First-principles data

According to DFT-LDA, B-substituted rutile TiO2 (16-f.u. supercell, 2 B_Ti, 1 oxygen vacancy) (relaxed to zero stress, lowest-energy configuration sampled, SG P1) (remark: not checked against measurements) has a calculated electronic band gap of 2.10 eV.

At the rev-vdW-DF2 with spin-orbit coupling level, a parallel bilayer of MoSe2 in AbA BcB stacking (at +2% biaxial strain, sites lettered from the bottom, anions in capitals) (remark: not checked against measurements) shows a calculated electronic band gap of 0.88 eV.

At the r2SCAN meta-GGA level, polar orthorhombic (Pca21) Hf0.5Zr0.5O2 with Mg on 3.12% of the cation sites and compensating vacancies on 1.56% of the O sites ((111) film at -2% biaxial strain, one quasi-random Zr16Hf15MgO63 cell) (remark: not checked against measurements) shows a calculated electronic band gap (counting any defect levels) of 4.20 eV.

At the DD-PBE0 on r2SCAN+rVV10 geometries level, perovskite (SrTiO3)_4 containing 1 substitutional Ba at Sr positions ((111) film clamped to the lattice of SrRuO3, space group Pm) (remark: not checked against measurements; for one orientation of the dopants) shows a calculated electronic band gap of 3.43 eV.

According to HSE06 on r2SCAN+rVV10 geometries, perovskite SrTiO3 with 1 Mg for Ti and 2 Nb for Ti in 8 formula units (lowest arrangement found, stress-free, space group P1) (remark: not checked against measurements; its symmetry isn't settled) has a calculated electronic band gap of 3.46 eV.

At the r2SCAN+rVV10 level, a stack of α-In2Se3-type In2S3 (fourfold side down), α-In2Se3-type In2S3 (fourfold side down) and α-In2Se3-type In2S3 (fourfold side up) (bottom to top) in AbBcA BcCaB CbAaC stacking (bottom-up stacking notation, uppercase anions) (remark: not checked against measurements; rough, as the gap is nearly or fully closed) shows a calculated electronic band gap of 0.08 eV.

According to HSE06 on r2SCAN+rVV10 geometries, the antipolar Pbca phase of HfO2 with Cd substituted on 6.25% of the cation sites and 3.12% of the O sites vacant for charge compensation (stress-free, Hf30Cd2O62 SQS supercell, one configuration) (remark: not checked against measurements) has a calculated electronic band gap (counting any defect levels) of 4.74 eV.

According to r2SCAN+rVV10, non-polar orthorhombic (Pbcn) Hf0.5Zr0.5O2 with Al on 3.12% of the cation sites and F on 1.56% of the anion sites (stress-free, one quasi-random Zr16Hf15AlO63F cell) (remark: not checked against measurements) has a calculated electronic band gap (counting any defect levels) of 5.02 eV.

According to HSE06 hybrid DFT, Ba/Nb co-doped tetragonal HfO2 (P42/nmc) with 3.12% Ba and 6.25% Nb on the cation sites (stress-free, Hf29Nb2BaO64 SQS supercell, one configuration) (remark: not checked against measurements; the tetragonal cell is distorted, and is tetragonal only on average) has a calculated electronic band gap (counting any defect levels) of 4.93 eV.

At the HSE06 on r2SCAN+rVV10 geometries level, wurtzite Al0.75Sc0.25N with 8.33% Ga on the cation sublattice ((0001) film under 0% biaxial strain, one quasirandom Al32Sc12Ga4N48 supercell, lowest of the unconstrained polarization-reversal paths found, 48 f.u. reversed) shows a calculated electronic band gap (at the transition state) of 4.09 eV.

At the HSE06 on r2SCAN+rVV10 geometries level, wurtzite ZnO (stress-free) (remark: this method missed its lab check) shows a calculated electronic band gap of 2.57 eV.

According to HSE06 on r2SCAN+rVV10 geometries, antipolar Pbca ZrO2 co-doped with 3.12% Sc on the cation sublattice and 1.56% F on the anion sublattice (stress-free, Zr31ScO63F SQS supercell, one configuration) (remark: not checked against measurements) has a calculated electronic band gap (counting any defect levels) of 5.48 eV.

According to HSE06 on r2SCAN+rVV10 geometries, polar orthorhombic (Pca21) ZrO2 with Y on 6.25% of the cation sites and Ta on 6.25% of the cation sites ((001) film at -2% biaxial strain, one quasi-random Zr28Y2Ta2O64 cell, uniform polarization reversal through the tetragonal structure) has a calculated electronic band gap (at the transition state) of 5.36 eV.

According to HSE06 on r2SCAN+rVV10 geometries, Er-substituted m-phase Hf0.5Zr0.5O2 (P21/c) with an Er cation fraction of 6.25% and a compensating O-vacancy fraction of 1.56% (in-plane lattice fixed to the polar phase's (001) plane at +2% biaxial strain, most stable orientation of this phase, one Hf15Zr15Er2O63 special quasirandom structure) (remark: not checked against measurements; 4f levels left out) has a calculated electronic band gap (counting any defect levels) of 5.20 eV.

At the r2SCAN meta-GGA level, Be-doped tetragonal (P42/nmc) HfO2 with Be on 3.12% of cation sites and compensating vacancies on 1.56% of O sites (in-plane lattice fixed to the polar phase's (111) plane at 0% biaxial strain, most stable orientation of this phase, one Hf31BeO63 special quasirandom structure) (remark: not checked against measurements; the tetragonal cell is distorted, and is tetragonal only on average; the atoms moved further after the cell was relaxed, which leaves some stress) shows a calculated electronic band gap (counting any defect levels) of 4.81 eV.

At the DD-PBE0 on r2SCAN+rVV10 geometries level, (Be, H) co-doped anatase TiO2 (1 Be_Ti + 2 H_i in 16 f.u.) (relaxed to zero stress, lowest-energy configuration sampled, SG P1) (remark: not checked against measurements) shows a calculated electronic band gap of 3.56 eV.

At the HSE06 on r2SCAN+rVV10 geometries level, rock-salt MgO ((111) film at +1% biaxial strain, space group R-3m) (remark: not checked against measurements) shows a calculated electronic band gap of 6.42 eV.

At the HSE06 hybrid DFT level, charge-compensated La/Ce co-doped polar orthorhombic ZrO2 (Pca2_1) with La on 12.5% and Ce on 6.25% of cation sites and vacancies on 3.12% of O sites (stress-free, Zr26La4Ce2O62 SQS supercell, one configuration) (remark: not checked against measurements; the polar phase is strongly distorted) shows a calculated electronic band gap (counting any defect levels) of 3.62 eV.

At the HSE06 on r2SCAN+rVV10 geometries level, Ca-substituted polar orthorhombic ZrO2 with Ca on 9.38% of cation sites and 4.69% of the O sites vacant to compensate it (zero stress, single Zr29Ca3O61 SQS, homogeneous polarization switching via Pbcm, O ions crossing the cation planes) (remark: the polar phase is strongly distorted; includes an atom's hop to another site) shows a calculated electronic band gap (at the transition state) of 4.94 eV.

At the HSE06 on r2SCAN+rVV10 geometries level, Lu- and Nb-codoped o-HfO2 (Pca2₁), Lu at 3.12% and Nb at 3.12% of the cation sublattice (stress-free, Hf30LuNbO64 SQS supercell, one configuration) (remark: not checked against measurements) shows a calculated electronic band gap (counting any defect levels) of 4.63 eV.

At the HSE06 on r2SCAN+rVV10 geometries level, B-doped zinc-blende GaN (25% of cations replaced) (stress-free, Ga36B12N48 SQS supercell, one configuration) (remark: this method missed its lab check) shows a calculated electronic band gap (counting any defect levels) of 3.77 eV.

At the r2SCAN+rVV10 level, La-doped rocksalt AlN with 4.17% of the cation sites substituted (stress-free, Al46La2N48 SQS supercell, one configuration) (remark: the same calculation in HSE06 missed its lab check) shows a calculated electronic band gap (counting any defect levels) of 4.59 eV.

At the DFT (PBEsol) level, Ba-substituted polar orthorhombic ZrO2 with Ba on 3.12% of cation sites and 1.56% of the O sites vacant to compensate it ((111) film, biaxial strain ε = +1%, one quasi-random cation arrangement in a Zr31BaO63 cell) (remark: not checked against measurements) shows a calculated electronic band gap (counting any defect levels) of 3.70 eV.

According to HSE06 on r2SCAN+rVV10 geometries, wurtzite Al0.83Sc0.17N with 16.7% Gd on the cation sublattice (stress-free, one Al32Sc8Gd8N48 SQS, most favourable unconstrained ferroelectric reversal path identified in a cell of 48 f.u.) (remark: 4f levels left out) has a calculated electronic band gap (at the transition state) of 3.86 eV.

According to HSE06 on r2SCAN+rVV10 geometries, polar orthorhombic (Pca21) Hf0.5Zr0.5O2 with Ca on 3.12% of the cation sites and compensating vacancies on 1.56% of the O sites ((001) film at -2% biaxial strain, one quasi-random Zr16Hf15CaO63 cell, uniform polarization reversal with the polar and spacer layers swapping roles) has a calculated electronic band gap (at the transition state) of 5.41 eV.

At the HSE06 hybrid DFT level, polar orthorhombic (Pca21) ZrO2 with La on 6.25% of the cation sites, Gd on 6.25% of the cation sites and compensating vacancies on 3.12% of the O sites (stress-free, one quasi-random Zr28La2Gd2O62 cell) (remark: not checked against measurements; the polar phase is strongly distorted; 4f levels left out) shows a calculated electronic band gap (counting any defect levels) of 5.23 eV.

According to HSE06 on r2SCAN+rVV10 geometries, wurtzite AlN with 8.33% La on the cation sublattice ((0001) film under +1% biaxial strain, one quasirandom Al44La4N48 supercell, lowest of the unconstrained polarization-reversal paths found, 48 f.u. reversed) has a calculated electronic band gap (at the transition state) of 3.82 eV.

According to HSE06 on r2SCAN+rVV10 geometries, polar orthorhombic (Pca21) HfO2 with Nb on 6.25% of the cation sites and N on 3.12% of the anion sites (stress-free, one quasi-random Hf30Nb2O62N2 cell) (remark: not checked against measurements) has a calculated electronic band gap (counting any defect levels) of 4.56 eV.

At the HSE06 on r2SCAN+rVV10 geometries level, Lu-doped rocksalt GaN with 41.7% of the cation sites substituted (stress-free, Ga28Lu20N48 SQS supercell, one configuration) (remark: this method missed its lab check) shows a calculated electronic band gap (counting any defect levels) of 2.55 eV.

According to HSE06 on r2SCAN+rVV10 geometries, Y-doped rocksalt GaN with 4.17% of the cation sites substituted (stress-free, Ga46Y2N48 SQS supercell, one configuration) (remark: this method missed its lab check) has a calculated electronic band gap (counting any defect levels) of 1.78 eV.

At the DFT-LDA level, monoclinic (P21/c) Hf0.5Zr0.5O2 with Mg on 6.25% of the cation sites and compensating vacancies on 3.12% of the O sites (clamped to the polar phase's (001) plane at +2% biaxial strain, in its own lowest orientation, one quasi-random Hf15Zr15Mg2O62 cell) (remark: not checked against measurements) shows a calculated electronic band gap (counting any defect levels) of 3.62 eV.

At the r2SCAN+rVV10 level, zinc blende AlN with Hf on 8.33% of the cation sites and C on 8.33% of the anion sites (stress-free, one quasi-random Al44Hf4C4N44 cell) (remark: the same calculation in HSE06 missed its lab check) shows a calculated electronic band gap (counting any defect levels) of 2.61 eV.